Calculated properties

- 3R-MoS2 (R3m): LDA electron effective mass 0.59 electron masses; vs experiment: MoS2 (P63/mmc): electron mass 0.85 m_e (approximate, electron-doped surface layer, density of order 1e13 cm-2, ARPES)
- rock salt ZrN, N_i^{0} defect, 32-atom cell, Zr-rich growth conditions: PBEsol formation energy 6.95 eV
- cubic Ti-Pd-Pt-Sn compound Ti4PdPt3Sn4 (P-43m, No. 215): PBEsol formation energy -0.80 eV per atom
- monoclinic Ti-Ta-Al compound TiTaAl4 (P2/m, No. 10): LDA lattice constant a 6.345 Å, lattice constant b 3.930 Å, lattice constant c 7.749 Å, density 6.075 g/cm³, mean distance to the nearest neighbour 2.685 Å, β of the conventional cell 107.7 °
- rhombohedral GeTe, (11-20) face, film thickness 10.4 Å: HSEsol ionization energy 4.96 eV
- orthorhombic ordered Ga0.5Al0.5As (Pmn21, No. 31), (100) face, film thickness 8.0 Å: HSE06@PBE ionization energy 5.56 eV
- Zn2SSe (Cm), neutral Zn vacancy (site 1 of 6), 36-atom cell: HSE06 calculated widest gap near the Fermi level 2.302 eV, calculated gap between filled and empty levels 0.121 eV, net spin moment of the cell 2 μB, largest spin moment on one atom 0.286 μB
- trigonal B4N3P (P3m1, No. 156): PET-MAD-S 1.6 (machine-learned potential) (remark: without LO-TO splitting) highest zone-center phonon 1156 cm⁻¹
- trigonal In6N5P (P3m1, No. 156): PBE density of states within about 0.4 eV of the Fermi level 0.066 states/eV per atom
- trigonal gallium vanadium carbide (GaVC2) (P3m1, No. 156), (11-20) face, film thickness 8.4 Å: PBEsol density of states within about 0.2 eV of the Fermi level 0.370 states/eV per atom
- monoclinic W-Mo compound W6Mo (C2/m, No. 12): PBEsol formation energy 0.00 eV per atom
- rhombohedral CsBrF6 (R-3, No. 148), (11-20) face, film thickness 11.9 Å: r2SCAN+D3(BJ) ionization energy 8.42 eV